First-principles data

Q: What does r2SCAN+rVV10 give for a free-standing (110) slab of nonpolar orthorhombic (Pbcn) ZrO2 with 3 cation layers (indices defined for lattice constants 5.0, 5.6, 5.2 Å, nothing adsorbed) (remark: this method missed its lab check; the Pbcn crystal isn't quite a minimum; it may have no barrier to the lower form; only metastable)?
A: The percent change in the distance between cation planes 1 and 2 with respect to the bulk (counting inward from each surface and averaging the two) is -2.9 %.

Q: What does r2SCAN+rVV10 give for an unsupported (110) nanosheet comprising 4 cationic layers of t-HfO2 (P42/nmc) (2 oxygen per 26 Å² of each face exchanged for 2 fluorine apiece, indices for lattice parameters 3.6, 3.6 and 5.2 Å) (remark: not checked against measurements; the film left that phase as it relaxed, and what it became depends on the search)?
A: The percent change in the distance between cation planes 1 and 2 with respect to the bulk (counting inward from each surface and averaging the two) is 11.9 % and the percent change in the distance between cation planes 2 and 3 with respect to the bulk (counting inward from each surface and averaging the two) is -8.1 %.

Task: estimate the r2SCAN+rVV10 result for an isolated slab with 6 metal-atom layers built from bulk P21/c Hf0.5Zr0.5O2 in the (001) orientation (Hf and Zr ordered in alternating planes, 1 × (O → 2 F) per face per 27 Å² surface cell) (remark: not checked against measurements).
Answer: interlayer relaxation between cation layers 1 and 2 relative to the bulk (numbered from the surface with the higher vacuum level) -0.4 %, interlayer relaxation between cation layers 2 and 3 relative to the bulk (numbered from the surface with the higher vacuum level) 0.3 %, interlayer relaxation between cation layers 3 and 4 relative to the bulk (numbered from the surface with the higher vacuum level) 0.1 %, interlayer relaxation between cation layers 4 and 5 relative to the bulk (numbered from the surface with the higher vacuum level) 0.3 % and interlayer relaxation between cation layers 5 and 6 relative to the bulk (numbered from the surface with the higher vacuum level) -0.4 %

Task: estimate the r2SCAN+rVV10 result for free-standing GeO2 in the rutile structure (P42/mnm, (110) slab, thickness = 4 cation layers) (2×1 cell, with 2 × (O replaced by 2 F) on each face per 36 Å² cell) (remark: not checked against measurements).
Answer: percent change in the distance between cation planes 1 and 2 with respect to the bulk (counting inward from each surface and averaging the two) 0.2 % and percent change in the distance between cation planes 2 and 3 with respect to the bulk (counting inward from each surface and averaging the two) -0.2 %

Task: estimate the r2SCAN+rVV10 result for the 6-cation-layer unsupported (112) slab of anatase TiO2 (space group I41/amd) (H2O adsorbed on both faces, 2 per 29 Å² on each) (remark: not checked against measurements).
Answer: percent change in the distance between cation planes 1 and 2 with respect to the bulk (counting inward from each surface and averaging the two) -1.0 %, percent change in the distance between cation planes 2 and 3 with respect to the bulk (counting inward from each surface and averaging the two) -0.1 % and percent change in the distance between cation planes 3 and 4 with respect to the bulk (counting inward from each surface and averaging the two) -0.3 %

Task: estimate the r2SCAN+rVV10 result for free-standing SnO2 in the rutile structure (P42/mnm, (101) slab, thickness = 6 cation layers) (NH3 adsorbed on both faces, 1 per 27 Å² on each) (remark: not checked against measurements).
Answer: percent change in the distance between cation planes 1 and 2 with respect to the bulk (counting inward from each surface and averaging the two) -1.5 %, percent change in the distance between cation planes 2 and 3 with respect to the bulk (counting inward from each surface and averaging the two) 0.5 % and percent change in the distance between cation planes 3 and 4 with respect to the bulk (counting inward from each surface and averaging the two) -0.2 %